Computed values

the reaction CCHCH2CCCHCHC* → CCHCH2CC* + CHCHC* on Ru(0001) by r2SCAN+rVV10//rev-vdW-DF2 (remark: the same calculation in rev-vdW-DF2 missed its lab check) -> activation barrier relative to the adsorbed reactant 1.15 eV
the reaction ring-C6* → chain-C6* on Rh(211), chain-C6: a chain of bare carbon atoms, ring-C6: a ring of bare carbon atoms by RPBE//rev-vdW-DF2 -> activation barrier relative to the adsorbed reactant 0.67 eV
bond scission of adsorbed CH3CHC(O)CCHCHC that gives CH3CC(O)CCHCHC* and H* on iridium (111) by optB88-vdW//rev-vdW-DF2 (remark: the same calculation in rev-vdW-DF2 missed its lab check) -> activation barrier relative to the adsorbed reactant 0.58 eV
the reaction CH3CH(CH3)OH* → CH3CH(CH3)O* + H* on Mo(110) by RPBE//rev-vdW-DF2 -> activation barrier relative to the adsorbed reactant 0.37 eV, TS energy vs. gas-phase reactant 0.24 eV